Compound & Space group & Functional & Remark & Au$_5$CuSn$_6$–Ag$_5$CuSn$_6$ mixing energy (R$\bar{3}$ endmembers as reference) [meV/atom] \\
\hline
Ag$_4$AuCuSn$_6$ & R$\bar{3}$, #148 & RPBE & doubtful: it includes the strain energy of another functional's geometry & 2.181 \\